First-principles data

[LDA+SOC] YLu3Cu4C4 in I-42m: calculated E_g = 0.00 eV
[PBEsol] RuRhAl2 in Fm-3m, (110)-oriented surface, slab thickness = 8.4 Å: surface energy σ = 2.52 J m-2
[r²SCAN] Y3CBi in P4/mbm, (100)-oriented surface, slab thickness = 10.3 Å: average nearest-neighbor distance = 2.555 Å, extent of the slab's atomic coordinates along the surface normal = 9.801 Å, minimum atomic pair distance r_min = 2.244 Å
[r²SCAN+rVV10] CdZn2Se2Te in P3m1, (11-20)-oriented surface, slab thickness = 4.2 Å: calculated direct gap E_g,dir = 2.609 eV
[PBEsol] Au2Cu2Sn3Bi in P3m1: DOS near E_F (about ±0.4 eV) = 0.411 states/eV per atom
[r²SCAN] Cs2IrFCl5 in I4mm, (100)-oriented surface, slab thickness = 3.6 Å: largest atomic spin magnetic moment = 0.547 μB
[LDA+U] Mg3CdZn4O8 in C2, point defect Ni_Zn (site 1 of 3), 1-in-8 replacement: total spin moment m_s of the cell = 2 μB, largest atomic spin magnetic moment = 1.736 μB
[LDA] Ca2Pt3Zn in R-3m, point defect Va_Pt^{0}, pure-element reservoirs, 24-atom supercell (remark: doubtful: it includes the strain energy of another functional's geometry): formation energy = 2.84 eV
[r²SCAN+rVV10] Pb6SeS2Br6 in C2/m: formation energy from the elements = -1.01 eV per atom
[LDA] CuSbS2 in P-1: calculated largest energy gap near the Fermi level = 0.999 eV, calculated energy gap between occupied and unoccupied states = 0.999 eV; vs measured: CuSbS2 (phase not stated): band gap 1.55 eV (300 K, indirect, optical absorption)
[MACE-MPA-0 (machine-learned potential)] V2W in P6_3/mmc, (10-10)-oriented surface, slab thickness = 4.2 Å: surface energy σ = 2.64 J m-2
[HSE06] Sr3In4Al2 in C2/m, (010)-oriented surface, slab thickness = 4.9 Å (remark: doubtful: it includes the strain energy of another functional's geometry): surface energy σ = 0.73 J m-2
[r²SCAN0] HfZrTi2O8 in P2 (remark: doubtful: it includes the strain energy of another functional's geometry): mixing energy relative to ZrTiO4 and HfTiO4 in the P2/c structure = 2.860 meV/atom
[r²SCAN+D3(BJ)] BaBi2O4 in R-3m: calculated E_g = 2.60 eV
[r²SCAN+rVV10] Fe2Nb2O7 in C2/m, (110)-oriented surface, slab thickness = 10.0 Å: magnetization M = 0.73 μ_B/atom
[HSE06] TiRh2 in Cmmm, (100)-oriented surface, slab thickness = 7.6 Å: calculated E_g = 0.00 eV
[PET-OMat-S (machine-learned potential)] Ni4S in P-42_1c, (001)-oriented surface, slab thickness = 5.0 Å: surface energy σ = 1.31 J m-2
[r²SCAN+rVV10] Hf3Co2NiSi3 in P3m1: formation energy from the elements = -0.41 eV per atom
[PBEsol] Cu2NiSnO4 in P2/m, point defect Zn_Cu (site 1 of 2), 1-in-8 replacement (remark: doubtful: the moment doesn't fit the electron count, so bands are partly filled on this k-mesh): total spin moment m_s of the cell = 7.722 μB, largest atomic spin magnetic moment = 1.500 μB
[HISS] K3InP2 in C2/c, point defect As_P, 1-in-8 replacement: calculated largest energy gap near the Fermi level = 1.740 eV, calculated energy gap between occupied and unoccupied states = 1.740 eV
[mBEEF] Ta3AsP2 in P-6m2: DOS near E_F (about ±0.2 eV) = 0.160 states/eV per atom
[r²SCAN] LaSe2 in P2_1/c, (001)-oriented surface, slab thickness = 16.8 Å: E_vac − E_VBM = 4.88 eV
[r²SCAN] A15 Mo3Sn in Pm-3n, Be substituting for Sn, 1 in 8: DOS near E_F (about ±0.4 eV) = 0.527 states/eV per atom
[BEEF-vdW] NiAgAl3 in R3m, (11-20)-oriented surface, slab thickness = 4.2 Å (remark: doubtful: it includes the strain energy of another functional's geometry): surface energy σ = 1.18 J m-2